DFT results

We ran DFT (r2SCAN) on the (10-14) facet of Bi5 Ir6 S2 in R-3m and found that its E_surf is 0.45 J/m².